## Ti4C2AsSe (P-6m2), on the lattice of Hf4C2AsSe
r2SCAN results
mean NN distance: 2.405 Å
mean Ti-site bond distance (CN = 3): 2.283 Å